orthorhombic Si$_2$ON$_2$ (space group Cmc2$_1$, no. 36), Be dopant on a Si site
functional: DD-RSH-CAM
remark: this charge state isn't settled
nearest-neighbour distance d$_{NN}$ of Be (neighbour: O), charge -1: 1.55 angstrom
magnitude of the Be displacement from its lattice site for defect charge -1: 0.12 angstrom
nearest-neighbour distance d$_{NN}$ of Be (neighbour: O), charge -2: 1.58 angstrom
magnitude of the Be displacement from its lattice site for defect charge -2: 0.03 angstrom

amorphous HfO$_2$ sandwiched between Ti$_3$AlC(001) electrodes, mean line of the regular Ti atoms inside the electrode in a stack
functional: PBEsol on r2SCAN geometries
remark: one small model of the interface
standard deviation of the site-resolved initial-state Ti 2p XPS shifts: 0.08 eV

SiCl$_2$N(CH$_3$)$_2$* → SiClN(CH$_3$)$_2$* + Cl* on C49 TiSi$_2$(021) (Si-terminated, a < c < b setting)
functional: rev-vdW-DF2
remark: the barrier may be too low, as DFT didn't follow the whole path
d$_{TS}$(Si-Cl), breaking bond: 2.49 angstrom
magnitude of the TS imaginary frequency with the slab atoms held fixed: 34 cm^-1
net adsorbate charge at the transition state from Bader analysis: -0.87 e
ZPE(TS) − ZPE(reactant state): -0.02 eV

substitutional Zn atom in the topmost atomic layer of the stepped Mo(321) surface
functional: r2SCAN+rVV10 on rescaled rev-vdW-DF2 geometries
remark: the same calculation in rev-vdW-DF2 missed its lab check on pure metals
substitutional formation energy E$_{form}$ (Zn supplied by solid zinc, Mo removed to solid molybdenum): -0.89 eV
E$_{seg}$ (vs. equivalent site 4.0 Å deep, negative when this site is preferred): -1.43 eV

amorphous In-Ga-Zn-O (In:Ga:Zn = 3:2:1), In atom (bonded to 5 O at 2.04 to 2.23 Å), pristine, quenched model 2
functional: HSE06 on r2SCAN geometries
remark: such values missed their lab check, which had only other elements; a learned potential made the glass
¹¹⁵In C_Q: -204 MHz

TiO$_2$:Al,H (rutile, 1 Al_Ti + 1 H_i in 8 f.u.), lowest-energy configuration found, (110) film under -2% biaxial strain, space group P1, ideal rutile axes with a ≤ b
functional: LDA
remark: not checked against measurements; undoped rutile TiO2 comes out much too soft; includes local shifts around the defects
mean polar displacement Δ_Ti along a: 0.039 angstrom
site-averaged Ti polar displacement δ$_b$: 0.029 angstrom
average polar displacement of Ti along c: 0.041 angstrom

alpha-Ti (space group P63/mmc)
functional: PBEsol + Boltzmann transport
remark: the lattice has imaginary phonons at 295 K in one or more functionals; the mean free path is too short for Boltzmann transport to be reliable
a-axis electron mean free path at 295 K, ρλ/ρ$_{ph}$: 2.48 nm
electron mean free path λ along c at 295 K, from the ρλ product and the phonon-limited resistivity: 2.05 nm
current-weighted electron mean free path along the a axis at 295 K: 2.79 nm
electron mean free path along [001], weighted by contribution to the current, at 295 K: 2.57 nm

benzene adsorbed on amorphous Si3N4 with 4.3 NH2 and 4.3 NH per nm², non-dissociative adsorption, θ = 0.86 nm⁻²
functional: r2SCAN+rVV10
remark: not checked against measurements; one small patch, and a learned potential made the glass; the surface is metastable, as it has a lower form
adsorption energy E$_{ads}$ (negative = exothermic): -0.53 eV